Calculated properties

Crystal, System, Theory, d_min(Zn-Cu) at the Zn solute [angstrom], Bader charge of the zinc solute [e], V_Voronoi of the Zn solute [Å3]
Zn solute at the Σ13 (510)/[001] symmetrical tilt grain boundary of fcc Cu, "most favorable segregation site, 1 solute per 0.98 nm²", DFT (r2SCAN), 2.58, 0.33, 14.8